| compound | symmetry | system | method | result |
|---|---|---|---|---|
| t-hafnium dioxide(100) | - | 5.3-Å-thick slab | LDA | ionization potential 4.97 eV |
| HfV2C3 | Immm | - | PET-OMat-S (machine-learned potential) | volume 10.2 Å³ per atom |